wurtzite AlN (space group P63mc), Ga on Al's site next to Mg on Al's site, charge 0, spin 1/2, about Cs symmetry, nucleus: N with 4 Al at 1.89 to 1.90 Å, 2.9 Å from the atom with the most spin, mean of 2 alike by PBEsol on HSE06 geometries → ¹⁴N isotropic hyperfine coupling constant 1.60 MHz, nitrogen-14 anisotropic hyperfine parameter (A∥ − a)/2 2.88 MHz, ¹⁴N NQCC 0.31 MHz, net spin within the atom's Voronoi cell 0.055 electrons